compound, system, method, remark, result
a-InGaZnO4, "O atom (bonded to 1 In and 3 Zn at 1.98 to 2.21 Å), sample 5, generated by quenching, no defect introduced", r²SCAN, such values missed their lab check; a learned potential made the glass, nuclear quadrupole coupling constant C_Q of ¹⁷O 4.08 MHz; EFG tensor asymmetry 0.45
clean Ru(10-10), "reaction MoO2Cl2 → MoOCl2* + O*, 0.92 nm² surface unit cell, gas-phase pressure of 10 Pa", transition-state theory on r2SCAN+rVV10, "this method missed its lab check on sticking probabilities; a higher saddle may lie on the way; r2SCAN+rVV10's magnetism here may be an artefact; the product can fall back, so it assumes a further step that takes 1 s; with estimated vibrations", "lg(r_net / s⁻¹) per site, competing pathways excluded, T = 150 °C -5.4; lg(r_net / s⁻¹) per site, competing pathways excluded, T = 250 °C -4.3; lg(r_net / s⁻¹) per site, competing pathways excluded, T = 350 °C -3.6; lg(r_net / s⁻¹) per site, competing pathways excluded, T = 450 °C -3.0"
α-cristobalite SiO2(101) with 4.9 single silanols per nm², "reaction Hf-O-H* + LaCp3 → Hf-O-La(C5H5)2* + CpH (next cycle's ligand exchange; following O-H* + HfCl4 → O-HfCl3* + HCl and then O-HfCl3* + H2O → O-HfCl2(OH)* + HCl and then O-HfCl2(OH)* + H2O → O-HfCl(OH)2* + HCl and then O-HfCl(OH)2* + H2O → O-Hf(OH)3* + HCl; the grafted Hf is bonded to one O and one OH of the surface), 1.63 nm² cell", r2SCAN+rVV10, -, new La-O bond length in the product 2.20 angstrom
H2O on bare alpha-Al2O3(1-102), "molecular adsorbate, areal density 0.82 nm⁻²", r2SCAN+rVV10, -, adsorbate binding energy E_b (more negative = stronger binding) -1.61 eV
the gas-phase dissociative electron attachment e⁻ + HfH3Cl → HfH2Cl + H⁻, -, B2GP-PLYP-D3(BJ)//ωB97X-D3(BJ), not checked against measurements, thermochemical onset at 0 K 2.77 eV
methyl-terminated OSG (SiCOH) with Me/Si ≈ 0.67 (Si27C18O45H54 cell), "reaction Si-CH3 + HBr → Si-Br + CH4 of one molecule with one Si-CH3 bond, TS structure, single representative site, starting from Si-C length 1.83 Å, attacked Si coordination 3 O + 1 C, leaving C coordination 3 H + 1 Si, angles at C of 109, 110 and 113 deg to the bond", r2SCAN+rVV10, the glass is a bond-switching model; other bonds change too, Bader charge on the attacked Si atom 3.15 e; AIM charge on the departing carbon atom -0.44 e; Bader charge of the bromine from the molecule -0.63 e; atoms-in-molecules (AIM) net charge of the transferred hydrogen 0.02 e
"a-HfO2, initial OH density 6.7 nm⁻², OH → Cl exchange 3.3 nm⁻²", cell area 1.20 nm², HSE06//r2SCAN+rVV10, "a rebuilt layer, which a real surface needn't reach; one patch of a glass that a learned potential made", "energy of the slab's highest occupied electronic state, with the vacuum level at zero -7.75 eV; LUMO level of the slab relative to vacuum -2.47 eV"
thermal ALD of Mo on Mo(110) using Mo(C6H6)2 and H2O, "doses: 10 Pa for 2 s then 100 Pa for 10 s, with 5 s purges", a mean-field microkinetic model on rev-vdW-DF2 (worse than guessing on published processes), "this model missed its lab check; the model has no sink for the precursor's carbon, so any that stays limits growth; saturation is unsure, as dense layers rebuild the surface; unlimited, CVD-like growth from an endless supply of gas, with solid C favoured; the precursor alone deposits more if its residues can form a compound", net Mo GPC at 400 °C 30 atoms/nm²